{"formula": "monoclinic Ga3Al2NP4", "sg": "No. 5", "xc": "HSE06", "ρ_calc [g/cc]": 3.700, "mean distance to the closest neighbouring atom [Å]": 2.150, "lattice parameter along the a axis [Å]": 11.71, "b lattice parameter [Å]": 5.246, "lattice parameter c [Å]": 8.274, "interaxial angle β in the conventional cell [°]": 134.9}
{"formula": "rhombohedral Hf4KCs3Te8", "sg": "No. 160", "xc": "r2SCAN", "ρ_calc [g/cc]": 6.697, "mean distance to the closest neighbouring atom [Å]": 3.109, "lattice parameter along the a axis [Å]": 8.342, "lattice parameter c [Å]": 26.82, "average distance from K to its 6 nearest neighbors [Å]": 3.652, "average distance from Cs to its 6 nearest neighbors [Å]": 3.704}
{"formula": "orthorhombic Ti6TeSe5", "sg": "No. 35", "xc": "r2SCAN+D3(BJ)", "ρ_calc [g/cc]": 5.917, "mean distance to the closest neighbouring atom [Å]": 2.596, "lattice parameter along the a axis [Å]": 4.821, "b lattice parameter [Å]": 14.47, "lattice parameter c [Å]": 6.514, "average distance from Te to its 5 nearest neighbors [Å]": 2.787}
{"formula": "monoclinic SnPbCdZnK4", "sg": "No. 8", "xc": "PBEsol", "ρ_calc [g/cc]": 3.820, "mean distance to the closest neighbouring atom [Å]": 3.174, "lattice parameter along the a axis [Å]": 8.379, "b lattice parameter [Å]": 10.85, "lattice parameter c [Å]": 6.314, "interaxial angle β in the conventional cell [°]": 91.18}
{"formula": "orthorhombic SnMo4V", "sg": "No. 65", "xc": "r2SCAN", "ρ_calc [g/cc]": 9.575, "mean distance to the closest neighbouring atom [Å]": 2.719, "lattice parameter along the a axis [Å]": 4.429, "b lattice parameter [Å]": 13.22, "lattice parameter c [Å]": 3.277, "average distance from Mo to its 8 nearest neighbors [Å]": 2.750}
{"formula": "triclinic BiAg6SbS4Se4", "sg": "No. 1", "xc": "r2SCAN", "ρ_calc [g/cc]": 5.664, "mean distance to the closest neighbouring atom [Å]": 2.499, "lattice parameter along the a axis [Å]": 7.216, "b lattice parameter [Å]": 7.252, "lattice parameter c [Å]": 8.424, "average distance from Sb to its 4 nearest neighbors [Å]": 2.467}
{"formula": "PtCo2CuAl4", "sg": "I4/mmm", "xc": "r2SCAN", "ρ_calc [g/cc]": 7.906, "mean distance to the closest neighbouring atom [Å]": 2.548, "lattice parameter along the a axis [Å]": 5.797, "lattice parameter c [Å]": 6.054, "average distance from Cu to its 8 nearest neighbors [Å]": 2.548, "average distance from Co to its 8 nearest neighbors [Å]": 2.548}
{"formula": "monoclinic Sn3GaMg4Sr4", "sg": "No. 6", "xc": "r2SCAN", "ρ_calc [g/cc]": 4.168, "mean distance to the closest neighbouring atom [Å]": 3.089, "lattice parameter along the a axis [Å]": 8.171, "b lattice parameter [Å]": 4.840, "lattice parameter c [Å]": 8.799, "interaxial angle β in the conventional cell [°]": 90.27}
{"formula": "monoclinic C8N4H24BrCl", "sg": "No. 4", "xc": "r2SCAN", "ρ_calc [g/cc]": 1.433, "mean distance to the closest neighbouring atom [Å]": 1.135, "lattice parameter along the a axis [Å]": 5.922, "b lattice parameter [Å]": 12.46, "lattice parameter c [Å]": 9.301, "interaxial angle β in the conventional cell [°]": 100.0}
{"formula": "cubic W3UN8", "sg": "No. 221", "xc": "r2SCAN", "remark": "doubtful", "ρ_calc [g/cc]": 12.07}
{"formula": "monoclinic Bi2Cd3ZnNa2K2Sb2", "sg": "No. 8", "xc": "r2SCAN", "ρ_calc [g/cc]": 5.396, "mean distance to the closest neighbouring atom [Å]": 3.004, "lattice parameter along the a axis [Å]": 20.02, "b lattice parameter [Å]": 4.771, "lattice parameter c [Å]": 8.352, "interaxial angle β in the conventional cell [°]": 113.5}
{"formula": "monoclinic Hg8Mg2SeS7Te2", "sg": "No. 5", "xc": "r2SCAN", "ρ_calc [g/cc]": 6.703, "mean distance to the closest neighbouring atom [Å]": 2.569, "lattice parameter along the a axis [Å]": 6.075, "b lattice parameter [Å]": 29.70, "lattice parameter c [Å]": 6.075, "interaxial angle β in the conventional cell [°]": 90.06}
{"formula": "monoclinic Al2Ga5N5As2", "sg": "No. 8", "xc": "r2SCAN", "ρ_calc [g/cc]": 5.350, "mean distance to the closest neighbouring atom [Å]": 2.004, "lattice parameter along the a axis [Å]": 24.40, "b lattice parameter [Å]": 3.392, "lattice parameter c [Å]": 4.755, "interaxial angle β in the conventional cell [°]": 100.9}
{"formula": "monoclinic GaInK2S4", "sg": "No. 7", "xc": "r2SCAN", "ρ_calc [g/cc]": 2.986, "mean distance to the closest neighbouring atom [Å]": 2.512, "lattice parameter along the a axis [Å]": 6.466, "b lattice parameter [Å]": 6.479, "lattice parameter c [Å]": 12.23, "interaxial angle β in the conventional cell [°]": 121.9}
{"formula": "monoclinic Sn7HfB4N4", "sg": "No. 8", "xc": "PBEsol", "ρ_calc [g/cc]": 7.114, "mean distance to the closest neighbouring atom [Å]": 2.068, "lattice parameter along the a axis [Å]": 6.522, "b lattice parameter [Å]": 6.220, "lattice parameter c [Å]": 12.88, "interaxial angle β in the conventional cell [°]": 97.65}
{"formula": "orthorhombic Ni5Fe3", "sg": "No. 65", "xc": "PBEsol", "ρ_calc [g/cc]": 8.956, "mean distance to the closest neighbouring atom [Å]": 2.463, "lattice parameter along the a axis [Å]": 6.995, "b lattice parameter [Å]": 7.022, "lattice parameter c [Å]": 3.481, "average distance from Ni to its 12 nearest neighbors [Å]": 2.472}
{"formula": "monoclinic Ti2Hf4SiGe3", "sg": "No. 8", "xc": "r2SCAN", "ρ_calc [g/cc]": 9.760, "mean distance to the closest neighbouring atom [Å]": 2.582, "lattice parameter along the a axis [Å]": 10.96, "b lattice parameter [Å]": 3.805, "lattice parameter c [Å]": 9.802, "interaxial angle β in the conventional cell [°]": 118.5}
{"formula": "Ni3PtPd8Tl4", "sg": "I4/mmm", "xc": "r2SCAN", "ρ_calc [g/cc]": 13.23, "mean distance to the closest neighbouring atom [Å]": 2.760, "lattice parameter along the a axis [Å]": 8.104, "lattice parameter c [Å]": 7.795, "average distance from Pt to its 12 nearest neighbors [Å]": 2.863, "average distance from Ni to its 12 nearest neighbors [Å]": 2.818}
{"formula": "orthorhombic Ag2Rb4PAs", "sg": "No. 38", "xc": "HSE06", "ρ_calc [g/cc]": 4.190, "mean distance to the closest neighbouring atom [Å]": 3.010, "lattice parameter along the a axis [Å]": 6.260, "b lattice parameter [Å]": 10.48, "lattice parameter c [Å]": 8.014, "average distance from Rb to its 15 nearest neighbors [Å]": 3.861}
{"formula": "trigonal TaZr3C2", "sg": "No. 164", "xc": "r2SCAN", "ρ_calc [g/cc]": 8.107, "mean distance to the closest neighbouring atom [Å]": 2.252, "lattice parameter along the a axis [Å]": 6.532, "lattice parameter c [Å]": 5.306, "average distance from Ta to its 3 nearest neighbors [Å]": 2.181, "average distance from Zr to its 3 nearest neighbors [Å]": 2.307}
{"formula": "monoclinic BiAc2Li4Rb2Sb3", "sg": "No. 8", "xc": "HSE06", "ρ_calc [g/cc]": 5.236, "mean distance to the closest neighbouring atom [Å]": 3.062, "lattice parameter along the a axis [Å]": 20.89, "b lattice parameter [Å]": 4.848, "lattice parameter c [Å]": 8.391, "interaxial angle β in the conventional cell [°]": 113.7}
{"formula": "orthorhombic Zr4Hf2Si3", "sg": "No. 38", "xc": "r2SCAN", "ρ_calc [g/cc]": 7.634, "mean distance to the closest neighbouring atom [Å]": 2.765, "lattice parameter along the a axis [Å]": 3.768, "b lattice parameter [Å]": 12.69, "lattice parameter c [Å]": 7.332, "average distance from Hf to its 11 nearest neighbors [Å]": 3.014}
{"formula": "orthorhombic Au2Cu2ZrLi", "sg": "No. 44", "xc": "r2SCAN", "ρ_calc [g/cc]": 10.60, "mean distance to the closest neighbouring atom [Å]": 2.654, "lattice parameter along the a axis [Å]": 4.956, "lattice parameter c [Å]": 7.170, "average distance from Cu to its 6 nearest neighbors [Å]": 2.540, "average distance from Au to its 6 nearest neighbors [Å]": 2.624}
{"formula": "tetragonal CdAu2O4", "sg": "No. 88", "xc": "HSE06", "ρ_calc [g/cc]": 10.57, "mean distance to the closest neighbouring atom [Å]": 2.049, "lattice parameter along the a axis [Å]": 5.958, "lattice parameter c [Å]": 10.10, "average distance from Au to its 4 nearest neighbors [Å]": 1.994}
{"formula": "orthorhombic AlGaZnO4", "sg": "No. 74", "xc": "PBEsol", "ρ_calc [g/cc]": 5.394, "mean distance to the closest neighbouring atom [Å]": 1.937, "lattice parameter along the a axis [Å]": 5.774, "b lattice parameter [Å]": 5.849, "lattice parameter c [Å]": 8.243, "average distance from Zn to its 4 nearest neighbors [Å]": 1.964}
{"formula": "monoclinic Ag2N2C2SO", "sg": "No. 6", "xc": "r2SCAN+D3(BJ)", "ρ_calc [g/cc]": 4.008, "mean distance to the closest neighbouring atom [Å]": 1.478, "lattice parameter along the a axis [Å]": 3.594, "lattice parameter c [Å]": 5.752, "interaxial angle β in the conventional cell [°]": 95.42, "average nearest-neighbor distance for oxygen atoms [Å]": 1.191}
{"formula": "BaCa4Se5", "sg": "C2/m", "xc": "HSE06", "ρ_calc [g/cc]": 4.070, "mean distance to the closest neighbouring atom [Å]": 2.969, "lattice parameter along the a axis [Å]": 14.28, "b lattice parameter [Å]": 4.297, "lattice parameter c [Å]": 10.58, "interaxial angle β in the conventional cell [°]": 119.5}
{"formula": "cubic CrRbCs2F6", "sg": "No. 225", "xc": "HSE06", "ρ_calc [g/cc]": 4.344, "mean distance to the closest neighbouring atom [Å]": 2.272, "lattice parameter along the a axis [Å]": 9.248, "average distance from Rb to its 6 nearest neighbors [Å]": 2.705, "average distance from Cs to its 6 nearest neighbors [Å]": 3.293}
{"formula": "tetragonal Na2H4InO4Cl", "sg": "No. 129", "xc": "HSE06", "ρ_calc [g/cc]": 2.718, "mean distance to the closest neighbouring atom [Å]": 1.411, "lattice parameter along the a axis [Å]": 7.878, "lattice parameter c [Å]": 5.203, "average distance from In to its 4 nearest neighbors [Å]": 2.050}
{"formula": "cubic SnSi5N8", "sg": "No. 216", "xc": "HSE06", "ρ_calc [g/cc]": 4.911, "mean distance to the closest neighbouring atom [Å]": 1.847, "lattice parameter along the a axis [Å]": 7.948, "average distance from Si to its 4 nearest neighbors [Å]": 1.862, "average distance from Sn to its 4 nearest neighbors [Å]": 1.956}
{"formula": "Rh2Pt4In5Sn3", "sg": "Pm", "xc": "r2SCAN", "ρ_calc [g/cc]": 10.91, "mean distance to the closest neighbouring atom [Å]": 2.690, "lattice parameter c [Å]": 9.940, "interaxial angle β in the conventional cell [°]": 104.1, "average distance from Sn to its 6 nearest neighbors [Å]": 2.809, "average distance from In to its 6 nearest neighbors [Å]": 2.811}
{"formula": "LaYNi7", "sg": "R3m", "xc": "r2SCAN", "ρ_calc [g/cc]": 8.266, "mean distance to the closest neighbouring atom [Å]": 2.521, "lattice parameter along the a axis [Å]": 4.945, "lattice parameter c [Å]": 36.35, "average distance from Y to its 16 nearest neighbors [Å]": 3.029, "average distance from La to its 16 nearest neighbors [Å]": 3.041}